r2SCAN gives BiCuS (P1) (at 300 K) a median group velocity of heat-carrying phonons along the direction of lowest thermal conductivity of 0.91 km s⁻¹ and a median lifetime of phonons carrying heat along the worst-conducting direction of 2.4 ps.
r2SCAN predicts that tetragonal O4PtV (#109) (remark: without LO-TO splitting) has a maximum zone-center phonon frequency (no LO-TO splitting) of 765 cm⁻¹.